{"compound": "Hf₅Te₄", "space_group": "I4/m", "system": "point defect Y_Hf (12-fold site), 10% Y-doped", "method": "r2SCAN", "a-axis length [Å]": 10.93, "c-axis length [Å]": 3.734, "average of the 12 shortest interatomic distances from the doping site [Å]": 3.196, "ΔV_atom/V_atom [%]": 2.385}
{"compound": "TiPtS₃Te", "space_group": "P3m1", "system": "point defect As_S (site 3 of 3), 16.7% As-doped", "method": "r2SCAN+D3(BJ)", "a-axis length [Å]": 3.566, "c-axis length [Å]": 11.42, "average of the 3 shortest interatomic distances from the doping site [Å]": 2.451, "ΔV_atom/V_atom [%]": -0.028}
{"compound": "L12 TiRh₃", "system": "point defect Sc_Ti, 1 in every 8 substituted", "method": "r2SCAN", "a-axis length [Å]": 3.830, "average of the 12 shortest interatomic distances from the doping site [Å]": 2.749, "ΔV_atom/V_atom [%]": 0.768}
{"compound": "hawleyite (CdS)", "system": "point defect Sc_Cd, 1 in every 16 substituted", "method": "r2SCAN", "a-axis length [Å]": 5.897, "average of the 4 shortest interatomic distances from the doping site [Å]": 2.467, "ΔV_atom/V_atom [%]": 0.984}